DFT results

PET-OMat-S (machine-learned potential) predicts that Ti2Mo2C3 (space group R3m) has a bulk modulus of 215 GPa.
PBE gives Sc2AlGaP4 (space group P3m1) a mean electron effective mass of 1.94 electron masses.
PBE gives AuMnSb (gold manganese antimonide) (space group I-4m2, tetragonal) a formation energy of 0.02 eV per atom.
PBEsol gives Ga2NSb (space group P-4m2) (remark: without LO-TO splitting) a highest zone-center phonon frequency of 420 cm⁻¹.
PBEsol gives AlGa5P3As3 (space group Cm, monoclinic) (+2% [100] uniaxial strain) a mean electron effective mass of 0.09 electron masses.
PBE0 gives CuAu-type In0.5Ga0.5As a calculated band gap of 1.01 eV. In the lab, In0.5Ga0.5As (alloy, F-43m) shows a band gap of 0.81 eV.
MACE-MPA-0+D3(BJ) (machine-learned potential) predicts that α-zirconium nitride iodide has a shear modulus (Hill average) of 31.97 GPa, a Young's modulus (Hill average) of 81.87 GPa and a Poisson's ratio (Hill average) of 0.280.
PBE predicts that zinc metatitanate (ZnTiO3) (space group Pna2_1, orthorhombic) ((001) in-plane biaxial strain of -1.5%) (remark: without LO-TO splitting) has a highest zone-center phonon frequency of 753 cm⁻¹.
HSE06@PBE gives In2PAs (space group F-43m) (-0.8% biaxial strain in the (001) plane) a calculated band gap of 0.82 eV.
PBEsol gives ordered W0.25Mo0.75N (space group P-3m1, trigonal) ((0001) in-plane biaxial strain of +2%) a volume of 10.1 Å³ per atom.
rSCAN gives Ti2PdNiSi4 (titanium palladium nickel silicide) (space group Pm, monoclinic) (shear strain of +6.75% between the [010] and [001] directions) a density of states within about 0.2 eV of the Fermi level of 0.288 states/eV per atom.
PBE gives dhcp palladium (space group P6_3/mmc, hexagonal) ((0001) plane strained biaxially by +3%, remaining dimensions unchanged) (remark: without LO-TO splitting) a highest zone-center phonon frequency of 187 cm⁻¹.